DFT results

Q: What does GGA-PBEsol give for CdZnPbO$_4$ (Imma)?
A: The energy of formation is -1.08 eV/atom.